When Co2GaGe (Fm-3m) is calculated with PET-OMat-S (machine-learned potential), the frequency of the lowest Γ-point optical mode (negative values denote imaginary frequencies) is 168.1 cm-1.
When orthorhombic TlInZnSiTe4 (I222) ([100] axis strained uniaxially by +0.5%) is calculated with LAK, the computed Eg is 0.6 eV.